First-principles data

non-crystalline SiO₂ with 4.1 surface OH groups per square nanometer, reaction [C6H5N]H* + MoO2Cl2 → [C6H5N]MoO2Cl* + HCl at a full inhibitor layer of aniline (bound by aniline + OH* → C6H6N* + H2O; 3.4 per nm²), supercell area 1.45 nm², p_gas = 10 Pa
functional: transition-state theory on r2SCAN+rVV10
remark: not checked against measurements; one patch of a glass that a learned potential made; the slab has a lower form; with estimated vibrations
log10 of the site-normalised net rate (s⁻¹) at 250 °C, parallel reactions not considered: -11.7
log10 of the site-normalised net rate (s⁻¹) at 400 °C, parallel reactions not considered: -9.2
log10 of the site-normalised net rate (s⁻¹) at 550 °C, parallel reactions not considered: -7.5